DFT results

Task: estimate the r2SCAN+rVV10 result for a single gallium adatom on a bare AlN(10-10) surface (remark: this method missed its lab check on metal adatoms).
Answer: E_ads (vs. isolated atom, negative = bound) -2.382 eV

Task: estimate the DFT (PBEsol) result for a single Mn adatom on W(211) (remark: the same calculation in r2SCAN+rVV10 missed its lab check on metal adatoms).
Answer: E_ads (vs. isolated atom, negative = bound) -4.421 eV

Q: What does RPBE give for a single N adatom on the Au(100) surface (remark: not checked against measurements)?
A: The E_ads (vs. isolated atom, negative = bound) is -2.031 eV.

Q: What does RPBE give for an adsorbed Mn monomer on compressively strained Cu(100) (1.5%, biaxial) (remark: the same calculation in r2SCAN+rVV10 missed its lab check on metal adatoms)?
A: The E_ads (vs. isolated atom, negative = bound) is -2.154 eV.

Q: What does RPBE give for a single Au adatom on Zn(0001) (remark: the same calculation in r2SCAN+rVV10 missed its lab check on metal adatoms)?
A: The E_ads (vs. isolated atom, negative = bound) is -2.106 eV.

Q: What does r2SCAN+rVV10 give for a single Au adatom on monolayer h-BN (remark: this method missed its lab check on metal adatoms)?
A: The E_ads (vs. isolated atom, negative = bound) is -0.540 eV.

Q: What does RPBE give for a single W adatom on a coherently strained Pd bilayer on a substrate of Ru(0001) (remark: the same calculation in r2SCAN+rVV10 missed its lab check on metal adatoms; the added element's arrangement is assumed)?
A: The E_ads (vs. isolated atom, negative = bound) is -4.280 eV.

Q: What does r2SCAN+rVV10 give for a single tantalum adatom on a bare TiC(100) surface (remark: this method missed its lab check on metal adatoms)?
A: The E_ads (vs. isolated atom, negative = bound) is -5.586 eV.

Q: What does DFT (PBEsol) give for a single Ni adatom on the Al(100) surface (remark: the same calculation in r2SCAN+rVV10 missed its lab check on metal adatoms; the adatom is metastable, as it's lower once it enters or rearranges the surface)?
A: The E_ads (vs. isolated atom, negative = bound) is -6.091 eV.

Q: What does r2SCAN+rVV10 give for a single H adatom on the Ag(100) surface (remark: not checked against measurements)?
A: The E_ads (vs. isolated atom, negative = bound) is -2.137 eV.

Q: What does HSE06+D3(BJ)//r2SCAN+rVV10 give for H adatom on clean wz-ZnO(10-10), single-adatom limit (remark: not checked against measurements; the program warned about an electronic state)?
A: The E_ads (vs. isolated atom, negative = bound) is -2.153 eV.